Computed values

When a random alloy of Fe1.75Ga0.25O3 in R-3c is calculated with r2SCAN+U, the mixing enthalpy ΔH$_{mix}$ is 7.8 meV per atom, the ΔH$_{mix}$/[x(1 − x)] is 0.177 eV per shared site, the ρ is 5.37 g/cc and the deviation from Vegard's law, (V − V$_{Vegard}$)/V$_{Vegard}$ is 0.2 %.